Computed values

* HfAu3 (space group Pmmn), with the a axis shorter than b: r2SCAN + SOC + Boltzmann transport (remark: the same calculation in r2SCAN missed its lab check) ρph along the a axis at 673 K 56.5 μΩ·cm, ρb(673 K), phonon-limited 39.1 μΩ·cm, electrical resistivity due to phonon scattering at 673 K, current along c 86.5 μΩ·cm, orientationally averaged phonon-limited resistivity at 673 K 54.7 μΩ·cm
* monoclinic CoGe (space group C2/m, no. 12): r2SCAN + Boltzmann transport (remark: this method missed its lab check) intrinsic (phonon) resistivity ρxx along a at 673 K 121 μΩ·cm, phonon-limited resistivity at 673 K, yy component, along b 15.0 μΩ·cm, ρzz at 673 K (phonon-limited) 89.1 μΩ·cm, phonon-limited ρxz at T = 673 K 2.69 μΩ·cm, orientationally averaged phonon-limited resistivity at 673 K 34.9 μΩ·cm
* InNi2Lu2 (space group Cmmm, no. 65), with the a axis shorter than b: RPBE + Boltzmann transport (remark: the same calculation in r2SCAN missed its lab check) ρph along the a axis at 673 K 27.0 μΩ·cm, ρb(673 K), phonon-limited 75.9 μΩ·cm, electrical resistivity due to phonon scattering at 673 K, current along c 31.8 μΩ·cm, orientationally averaged phonon-limited resistivity at 673 K 36.8 μΩ·cm
* Co2MoB4 (space group Immm, no. 71): RPBE + Boltzmann transport (remark: the same calculation in r2SCAN missed its lab check) ρph along the a axis at 673 K 31.6 μΩ·cm, ρb(673 K), phonon-limited 28.0 μΩ·cm, electrical resistivity due to phonon scattering at 673 K, current along c 43.3 μΩ·cm, orientationally averaged phonon-limited resistivity at 673 K 33.2 μΩ·cm